Calculated properties

Sn2SeS3 [Cm]
functional: r2SCAN+rVV10
bulk modulus: 34 GPa

Ba2AgBi2 [C2/m]
functional: r2SCAN+rVV10
formation energy: -0.85 eV per atom

MgRhPtGa [F-43m]
functional: DFT (r2SCAN)
states at Fermi level with spin-orbit coupling: 0.46 per eV per atom

Na3Sr2PdO6 [C2/m]
functional: DFT (r2SCAN)
magnetic moment: 0.08 μB per atom